Computed values

| Crystal | System | Method | Remark | Ti 2p3/2 CLS relative to the substrate component [eV] | Ti 2p3/2 final-state shift vs. the substrate line [eV] |
|---|---|---|---|---|---|
| bare rutile TiO2(110) | surface Ti atom (bonded to 5 O, and to Cl of the adsorbate; 0.9 Å below the adsorbate-free surface's top heavy atom) beside reacted MoO2Cl2 (split into ClMoO2 (on O and Ti) and Cl (on Ti)), coverage 0.87 per nm² | r2SCAN ΔSCF on r2SCAN+rVV10 geometries | its lab check passed, but had no case like this; other products may be lower; less sure, as electrons probably drifted into a level that the hole pulls down; less sure for a transition metal in a compound | 0.17 | 0.04 |